Calculated properties

Within LAK on r²SCAN geometries, a Zn atom (bonded to 4 O; 3.62 Å from the defect) at interstitial H (charge -1; as a hydroxyl; nearest metals Ga at 2.2 Å, Zn at 2.3 Å, Ga at 2.7 Å, Ga at 2.7 Å and In at 3.0 Å) in amorphous InGaZnO4 (remark: such values missed their lab check; a learned potential made the glass; metals trap two of the electrons, and in HSE06 such forms are almost never as stable as charge +1) is found to have a zinc-67 quadrupolar coupling C_Q of 16.3 MHz.